We ran GW (G0W0@PBE) on rhombohedral ordered LaAl0.5Ga0.5O3 (R-3) and found that its calculated Eg is 6.48 eV. When orthorhombic Li3NpS4 (Fmmm) is calculated with hybrid DFT (HSE06) (remark: doubtful), the calculated Eg is 0.81 eV. When Ca3BeGe6 (Pm) is calculated with HISS, the calculated Eg is 0.00 eV. We ran r2SCAN0 on trigonal CsKNaSb (P-3m1) and found that its calculated Eg is 1.85 eV.